Computed values

At the rMS-RPBEl level, NiCo₂Ir₁₂ [No. 87] shows a density of states within about 0.4 eV of the Fermi level of 0.987 states/eV per atom, a spin polarisation near the Fermi level of -0.92 % and a largest spin moment on one atom of 1.666 μB.
At the PBEsol level, ZrTi₅WN₇ [No. 160] shows a density of states within about 0.4 eV of the Fermi level of 0.421 states/eV per atom.
According to HSE06, TiRuNiSi3 [Pm] has a density of states within about 0.4 eV of the Fermi level of 0.316 states/eV per atom.
At the r2SCAN level, Zn₆Ni₅Mn [No. 71] shows a density of states within about 0.4 eV of the Fermi level of 0.381 states/eV per atom, a spin polarisation near the Fermi level of -12.89 %, a shear modulus (Hill average) of 60.41 GPa, a Young's modulus (Hill average) of 160.1 GPa, a largest spin moment on one atom of 3.770 μB and a Poisson's ratio (Hill average) of 0.325.
At the HSE06+D3(BJ) level, C₂CuN₂Se₂ [No. 14] (same cell size and shape as C₂HgN₂Se₂) shows a density of states within about 0.4 eV of the Fermi level of 0.132 states/eV per atom, a spin polarisation near the Fermi level of -96.21 % and a largest spin moment on one atom of 0.408 μB.
At the PBEsol level, Mg₂HgCd₂S₄Se [No. 44] shows a density of states within about 0.4 eV of the Fermi level of 0.167 states/eV per atom.
At the HSE06 level, MoWPt4Si6 [Pm] shows a density of states within about 0.4 eV of the Fermi level of 0.149 states/eV per atom.
At the r2SCAN level, CaPd5AlGa [Cmcm] shows a density of states within about 0.4 eV of the Fermi level of 0.322 states/eV per atom and an energy relative to the I4mm order of -0.733 meV/atom.